Simulation summary

PBEsol on HSE06 geometries run on 4H-SiC(11-20)/SiO2 interface structure, C vacancy (charge 0; 6.9 Å into the 4H-SiC from the interface; nearest its centre are Si at 1.8 Å, Si at 1.8 Å and Si at 1.8 Å) in a stack (remark: atoms' shifts narrowly missed their lab check; one small model of the interface) finished: initial-state ΔBE(C 1s) due to the defect (avg. of 2 atoms, 3.2 Å from defect center) = -0.06 eV